First-principles data

r²SCAN predicts that Ta substituting for Ti at the coincidence interface of C54 TiSi2(001) with Si-terminated 3C-SiC(111) (most stable site, one solute atom per 0.59 nm², matched at 3:7 surface cells, rotated by 10.7°, SiC strained by 1.6% and 1%, with a the shortest axis and c the longest) (remark: an idealized interface, with no sites tried inside the SiC) has a closest Ta-Si separation at the solute atom of 2.62 Å, a closest Ta-Ti separation at the solute atom of 3.15 Å, a Bader partial charge of the Ta impurity atom of 0.97 e and a Voronoi volume of the Ta solute of 14.8 Å^3.